First-principles data

* cubic zirconium vanadate [#205], (100)-oriented surface, O-terminated, with V beneath, from the bulk band edges: r2SCAN meta-GGA ionisation energy 9.17 eV
* BaTe [P63/mmc], Ba vacancy, in the growth that favours it most: r2SCAN+rVV10 with HSE06 band edges defect formation energy with EF halfway between the VBM and CBM 1.28 eV
* NiRhF6 [R-3], (0001) surface, ending in half a plane of Ni over 3 F: r2SCAN meta-GGA computed surface bandgap Eg 0.24 eV
* calcite calcium carbonate [#167], (101̄1)-oriented surface, terminated by half a layer of CaO₂, with CO beneath: r2SCAN meta-GGA γ_surf 0.71 J/m² [experimental value: surface energy = 0.23 J/m² (calcite, (10-11) face)]